{"formula": "Ru(0001)-(2×2) with 0.25 ML of O in hcp sites", "case": "Ni atom (bonded to 4 C, and to 3 Ru of the surface) of intact adsorbed NiCp2, θ = 0.99 nm⁻²", "xc": "r2SCAN ΔSCF on r2SCAN+rVV10 geometries", "remark": "its lab check passed, but had no case like this; partly dissociated, with a bond stretched by over 18%; its calibration, in a metal, may not carry over; less sure for a transition metal in a compound", "Ni 2p3/2 BE (vs. EF, one-point calibration to experiment) [eV]": 851.77}